Computed values

crystal & symmetry & case & theory & result \\
\hline
Hf$_{2}$ZrCN$_{2}$ & I4mm & substitutional Ti impurity at the Hf site (next to 1 C and 5 N), 25% Ti substitution & WC & DOS near E$_{F}$ (about ±0.4 eV) 0.288 states/eV per atom \\
Co$_{2}$GaAl$_{2}$ & P3m1 & substitutional Cu impurity at the Al site (6-fold site), 1/12 substitution & LDA & DOS near E$_{F}$ (about ±0.4 eV) 0.750 states/eV per atom \\
Na$_{3}$Au & Fm-3m & - & GGA-PBE & DOS near E$_{F}$ (about ±0.4 eV) 0.295 states/eV per atom; ω$_{max}$(Γ) of the simulation cell 190.9 cm^-1 \\
MnNiAl$_{2}$ & P4/mmm & - & GGA-PBEsol & DOS near E$_{F}$ (about ±0.4 eV) 0.605 states/eV per atom; electron spin polarization in an energy window around E$_{F}$ -36.03 %; largest atomic spin magnetic moment 1.091 μB \\
Li$_{3}$Mg$_{3}$Ag$_{2}$ & Amm2 & substitutional In impurity at the Li site (site 1 of 2), 1/12 substitution & GGA-PBEsol & DOS near E$_{F}$ (about ±0.4 eV) 0.362 states/eV per atom \\
Ta$_{2}$Nb$_{3}$CN$_{4}$ & P3m1 & substitutional Si impurity at the C site, 1/4 substitution & GGA-PBE & DOS near E$_{F}$ (about ±0.4 eV) 0.318 states/eV per atom \\
MgCu$_{4}$Sn & F-43m & - & GGA-PBEsol & DOS near E$_{F}$ (about ±0.4 eV) 0.163 states/eV per atom \\
Ag$_{2}$PbGeS$_{4}$ & Aem2 & - & GGA-PBEsol & DOS near E$_{F}$ (about ±0.4 eV) 0.119 states/eV per atom \\